Calculated properties

Calculations on YAl0.25In0.75O3/SrZrO3 on KTa0.75Nb0.25O3(001) with a dielectric-dependent hybrid + spin-orbit coupling (remark: this method failed a lab check: barrier for electrons) yield an electron barrier from the first layer into the second of 0.158 eV.